First-principles data

Crystal & Symmetry & Case & Functional & Work function φ [eV] \\
\hline
Pd$_2$Mo & Cmcm, No. 63 & (110) face, film 8.3 angstroms in thickness & DFT-PBEsol & 4.23 \\